Calculated properties

Si$_{0.5}$Ge$_{0.5}$(100) surface in which each Si–Ge dimer has OH on Si and H on Ge, with the OH alternating between the two sides of the row, reaction O-H* + Hf(NMe2)4 → O-Hf(NMe2)3* + HNMe2 (Hf(NMe2)4 = tetrakis(dimethylamido)hafnium) at a full inhibitor layer of (dimethylamino)trimethylsilane (bound by SiMe3(NMe2) + H* → SiC3H9* + C2H7N; 3.3 per nm²), less one molecule per cell,, 1.22 nm² cell
functional: r2SCAN+rVV10
remark: not checked against measurements; one random arrangement of the alloy
reaction energy from the separated reactants to the adsorbed products: -1.24 eV
ΔE$_r$ for non-interacting reactants going to non-interacting products: -1.31 eV